Ca2Au2AsP (P-6m2)
functional: r²SCAN
3p orbital population per P atom (occupied states): 4.5
phosphorus 3p band centre (filled states only, Fermi level at zero): -3.88 eV